formula	case	theory	remark	segregation energy from a substitutional site in bulk IrAl (negative if bound) [eV]
Si-for-Al substitution at the coincidence-site-lattice interface of IrAl(110) with O-terminated α-quartz SiO₂(0001)	substituting on the most open Al site, one solute atom per 1.27 nm², matched at 10:6 surface cells, rotated by 0°, SiO2 strained by 1.4% and -0.6%	r2SCAN	not checked against measurements; an idealized interface, with no sites tried inside the SiO2; the partner has distorted; the host has moments that may be an artifact	-1.39